formula & space group & system & method & remark & result \\
\hline
4H-SiC & - & complex formed by an As-on-Si substitution and a Si monovacancy & HSE06 & As_Si–v_Si can rearrange into a lower defect; shallow levels aren't counted & minimum stable defect charge q -3 e \\
cubic TiRhIrZn & No. 216 & (100) surface plane, terminated by half a plane of RhIr, with TiZn beneath & r2SCAN & - & workfunction 3.96 eV \\
monoclinic AlTeSe$_{4}$ & No. 10 & - & r2SCAN+rVV10 & - & Al–Se nearest-neighbor distance 2.57 Å; Te–Se nearest-neighbor distance 2.71 Å \\
Y5Cu2Te & I4/mcm & Cu and Te on each other's sites, charge: 0 & r2SCAN & - & antisite pair formation energy (nearby sites) 1.27 eV \\
rhombohedral Sr$_{2}$Zr$_{7}$O$_{16}$ & No. 148 & (01$\bar{1}$2) surface plane, O-terminated, with O, O, Zr and Sr beneath, from the bulk band edges & HSE06 & - & VBM depth below vacuum 7.93 eV \\
trigonal PdAs$_{2}$O$_{6}$ & No. 162 & (10$\bar{1}$0) surface plane, terminated by 2 O, with As beneath, from the bulk band edges & r2SCAN & - & VBM depth below vacuum 9.32 eV \\
monoclinic HfO$_{2}$ & No. 14 & complex formed by an Al-on-Hf substitution and a F-on-O substitution & r2SCAN & - & lowest obtained energy ΔE$_{min}$ at 4.87 Å defect spacing and charge 0, measured from the closest-pair configuration 0.41 eV; lowest obtained energy ΔE$_{min}$ at 4.98 Å defect spacing and charge 0, measured from the closest-pair configuration 0.45 eV \\
TlAlI4 & P21/c & (001) surface, ending in I over I and TlAl, from the bulk band edges & HSE06 & - & conduction band minimum below the vacuum level 2.84 eV \\
orthorhombic Bi$_{2}$GeO$_{5}$ & No. 36 & interstitial H & DD-RSH-CAM & - & transition level (+/−) above E$_{v}$ 3.88 eV; transition level (+/−) below E$_{c}$ 1.01 eV \\
monoclinic Mg$_{2}$ZnS$_{3}$ & No. 9 & F-on-S substitution, site at 0.38 0.24 0.62, multiplicity 4, Wyckoff letter a & r2SCAN with HSE06 band edges & - & free-to-bound emission linewidth at 300 K (hole capture in charge state 0) 0.61 eV \\
β-ZnC$_{2}$O$_{4}$ & - & N-on-O substitution, site 4e, (x, y, z) = (0.2, 0.2, 0.82), μ limit with the lowest defect E$_{form}$ & r2SCAN with HSE06 band edges & further charges may be stable & formation energy ΔE$_{f}$ with the Fermi level at the center of the bandgap 2.46 eV \\
rhombohedral MgTiN$_{2}$ & No. 166 & Ti monovacancy, growth conditions most conducive to defect formation & r2SCAN with HSE06 band edges & By its imaginary polar vibration the perfect crystal would distort at 0 K, and these numbers are for the undistorted form & defect formation energy of the +2 charge state for E$_{F}$ at the valence band edge 5.44 eV; defect formation energy of the +1 charge state for E$_{F}$ at the valence band edge 6.36 eV; defect formation energy of the -4 charge state for E$_{F}$ at the valence band edge 8.01 eV \\
trigonal InSiSe$_{3}$ & No. 162 & Se monovacancy, growth conditions most conducive to defect formation & r2SCAN+rVV10 with HSE06 band edges & - & defect formation energy of the +2 charge state for E$_{F}$ at the valence band edge 0.46 eV; defect formation energy of the +1 charge state for E$_{F}$ at the valence band edge 0.82 eV; defect formation energy of the 0 charge state for E$_{F}$ at the valence band edge 1.51 eV; defect formation energy of the -1 charge state for E$_{F}$ at the valence band edge 3.34 eV; defect formation energy of the -2 charge state for E$_{F}$ at the valence band edge 5.23 eV \\
Au$_{x}$Pt$_{1-x}$Al$_{2}$ (x = 0.762) & No. 225 & random alloy & r2SCAN & - & E$_{form}$ -0.60 eV atom⁻¹ \\
Co2FeAl & Fm-3m & dilute Ta solute & r2SCAN & it replaces Fe; with a chemical potential of -0.5 eV for the replaced atom & enthalpy of solution from the pure element -0.52 eV \\
Cd2Sn2SbP3 & C2 & In on Cd's site & HSE06 & - & donor level (+/0) above E$_{v}$ 0.80 eV; donor level (+/0) below E$_{c}$ 0.00 eV \\